According to r2SCAN+rVV10, HoGaBr$_{6}$ in P$\bar{1}$ (remark: 4f levels left out) has a theoretical band gap of 3.82 eV. At the HSE level, KNaMo$_{2}$O$_{6}$ in P4/mmm shows a theoretical band gap of 0.00 eV.